| compound | method | ρel-ph (T = 300 K, lowest-resistivity direction) [μΩ cm] | ρ_max/ρ_min over crystal directions | ρph(77 K) from Ziman's resistivity formula [μΩ cm] | phonon-limited temperature coefficient of resistivity α (300 K) [% per K] | electron mean free time in the Drude model at 300 K [fs] | plasma frequency (PBEsol) [eV] |
|---|---|---|---|---|---|---|---|
| CsCl-type RhAl | PBEsol | 4.41 | 1.00 | 0.52 | 0.39 | 45.8 | 4.92 |